DFT results

## Si vacancy near the SiO2/Si0.75Ge0.25(110) interface (Si0.75Ge0.25 strained to Si), Si0.75Ge0.25 side of interface 2, d = 8.5 Å, NN = 1 Ge + 3 Si
HSE results
remark: one site in one model; a nearby site is lower; a lower state of another sort isn't counted; this method missed its lab check
E(-1/-2) − EV, with EV of amorphous SiO2: 4.72 eV
energy from the -1/-2 transition level up to the amorphous SiO2 CBM: 2.75 eV

## hydrogen at an interstitial site near the interface of nitrided SiO2 with the polar basal faces of 4H-SiC, C-face 4H-SiC(000-1) with nitrided SiO2, in the amorphous SiO2 0.3 Å from interface 2, coordinated to 1 N at charge +1 and 1 C at charge -1
HSE results
remark: one site in one model; a metastable level; includes a wider rearrangement of the stack; its rebonding leaves an atom further out short of a bond; this method missed its lab check
E(0/-1) − EV, with EV of amorphous SiO2: 3.77 eV
energy from the 0/-1 transition level up to the amorphous SiO2 CBM: 3.71 eV